First-principles data

r2SCAN+D4 gives the (001) facet of Nb2TeBr3 (space group P-1) a surface energy of 0.11 J/m².

r2SCAN+rVV10, against HSE06's band edges predicts that S on the Cl site in Mg2GeSeBrCl3 (space group P3m1) has a dopant acceptor level above the valence-band top of 0.67 eV and a defect's deepest level, from the nearer band edge of 0.67 eV.

DFT-r2SCAN gives ZrAs (space group Cmcm) a density of 7.01 g/cm³, an energy above competing phases of 281 meV/atom, a cohesive energy of 5.32 eV/atom and a states at Fermi level of 0.72 per eV per atom.

DFT-HSE06 predicts that the potassium zinc selenide K2Zn21Se22 (space group Pm) has a calculated band gap of 1.33 eV.